Calculated properties

crystal  space group  case  functional  remark  result  lab value
CaAgCu  P4/nmm  on the lattice of CaMgCu  HSE06  -  average DOS within approximately ±0.2 eV of the Fermi level 0.316 states/eV per atom  -
NbLiCu4  F-43m  -  r²SCAN+SOC  -  heat of formation 0.13 eV per atom  -
LiCa2AgBr6  R3  -  PBEsol+D3  -  lowest zone-center optical phonon frequency (negative if imaginary) 44.23 cm^-1  -
FeSi  Pm-3m, no. 221  (110) biaxial strain, ε∥ = +2%, ε⊥ = 0  LDA  -  calculated band gap 0.00 eV  FeSi (cubic): band gap = 0.06 eV (approximate, at or below 100 K; gap disappears on warming)
BaZn2PtAu  I4mm, no. 107  -  MACE-MPA-0 (machine-learned potential)  -  c44 25.23 GPa; Voigt-Reuss-Hill Poisson ratio ν_VRH 0.370; vL (polycrystal) 3.034 km/s; transverse acoustic velocity vT in polycrystalline form 1.377 km/s; θD from elastic constants 163.4 K  -
TaPd2  Cmcm, no. 63  +0.8% biaxial strain parallel to (001)  r2SCAN  doubtful; without LO-TO splitting  highest-frequency Γ mode without LO–TO splitting 214 cm^-1  -
LuNiF6  R-3, no. 148  constrained to the LuRhF6 lattice  TM  -  magnetic moment 0.12 μ_B/atom  -
MoCoRh5Pb  Pmmm, no. 47  -  HSEsol  -  calculated band gap 0.00 eV  -